Simulation summary

Formula  Symmetry  System  Method  Remark  Result
BaSrSi  F-43m  -  HSE  -  calculated bandgap 0.60 eV
Ag₂Au  #139  biaxially strained by +3% in the (001) plane  r²SCAN  -  mean density of states in a window of roughly ±0.2 eV centred on E_F 0.254 states/eV per atom; average v_F 12.46 10⁵ m/s; mean biaxial stress (tension positive) 1.402 GPa
Pt₂Pd₂Mg  #71  -  HSE12  -  calculated bandgap 0.00 eV
CaZnAsI  #166  -  r2SCAN+D3(BJ)  -  calculated minimum direct band gap 1.072 eV
SrMgZrPt2  I-4m2  on the lattice of SrMgTiPt2  GGA-PBEsol  -  c-axis resistivity scaling figure of merit (ρ_0λ) 17.67 10⁻¹⁶ Ω m²
FrRb₂Ag₃As₂  #166  -  GGA-PBEsol  -  volume 29.9 A^3/atom
Pt₅In  #189  -  r²SCAN  -  calculated bandgap 0.00 eV
Ag₃Cd₂BiO₆  #12  -  AM05  -  calculated bandgap 0.00 eV
MgZnSeS  I41md  -  r²SCAN  -  crystal density 4.549 g/cm³; average nearest-neighbor distance 2.542 Å; unit-cell parameter a 5.289 Å; lattice parameter c 10.48 Å; average distance from the Zn site to its 6 nearest neighbors 2.618 Å
CoRuAg  #107  -  r²SCAN  -  crystal density 10.56 g/cm³; average nearest-neighbor distance 2.551 Å; unit-cell parameter a 2.719 Å; lattice parameter c 11.40 Å; average distance from the Ru site to its 12 nearest neighbors 2.695 Å
CsBaCl₃  #127  with the lattice vectors of CsSrCl₃  MS1  -  calculated bandgap 6.00 eV
Zr4SiSn  I422  -  r²SCAN  -  enthalpy of formation -0.63 eV/atom
CdY₂ScN  #123  -  PET-OMAD-S (machine-learned potential)  -  bulk modulus B_0 92 GPa
K₂Po  #139  -  r²SCAN  -  calculated bandgap 2.05 eV
ordered Mg₀.₅Cd₀.₅Te  #160  [0001] axis strained uniaxially by -3%  HSE  -  volume 34.0 A^3/atom
CuInSSe  #24  [001] axis strained uniaxially by -2.25%  DFT-LDA  without LO-TO splitting  highest phonon wavenumber at q = 0 (without LO–TO splitting) 311 1/cm